Calculated properties

We ran PBE0-D3(BJ)//ωB97X-D3(BJ) on the gas-phase dissociation GaMe2(OCH2CF3) → GaMe2 + OCH2CF3 (remark: not checked against measurements) and found that its dissociation energy at 0 K is 4.10 eV.
When the gas-phase dissociation HfCl2(OEt) → HfCl(OEt) + Cl is calculated with ωB97M-V//ωB97X-D3(BJ) (remark: not checked against measurements; the spin-orbit correction may lower a closed shell slightly too much), the dissociation energy at 0 K is 5.03 eV.
When the splitting of a free IrCl2Br2 molecule into neutral IrClBr2 and Cl fragments is calculated with CCSD(T)//ωB97X-D3(BJ) (remark: not checked against measurements; a ground state's spin is unsure), the dissociation energy at 0 K is 2.17 eV.
We ran PBE0-D3(BJ)//ωB97X-D3(BJ) on the splitting of a free SF3 molecule into neutral SF2 and F fragments (remark: not checked against measurements) and found that its dissociation energy at 0 K is 2.60 eV.
When the gas-phase dissociation Mo(NtBu)Cl → Mo(NtBu) + Cl is calculated with B2GP-PLYP-D3(BJ)//ωB97X-D3(BJ) (remark: not checked against measurements; a ground state's spin is unsure; spin-contaminated), the dissociation energy at 0 K is 5.05 eV.
We ran CCSD(T)//ωB97X-D3(BJ) on the gas-phase dissociation BH3(PMe3) → BH2(PMe3) + H (remark: not checked against measurements) and found that its dissociation energy at 0 K is 3.92 eV.
We ran B2GP-PLYP-D3(BJ)//ωB97X-D3(BJ) on the gas-phase dissociation AlH2(NEtMe) → AlH(NEtMe) + H (remark: not checked against measurements) and found that its dissociation energy at 0 K is 3.58 eV.
We ran PBE0-D3(BJ)//ωB97X-D3(BJ) on the splitting of a free ZnCl(NiPr2) molecule into neutral Zn(NiPr2) and Cl fragments (remark: not checked against measurements) and found that its dissociation energy at 0 K is 4.63 eV.